Computed values

r²SCAN+rVV10 run on bare (110) face of InP, reaction Sb(CH3)3(g) → Sb(CH3)2* + CH3* (dissociative adsorption; Sb(CH3)2 goes to the P atom and CH3 to the In atom) at two bonded surface atoms (bare In and bare P), computational cell spanning 1.47 nm^2 finished: length of the new antimony–phosphorus bond in the reaction product = 2.54 Å, length of the new carbon–indium bond in the reaction product = 2.17 Å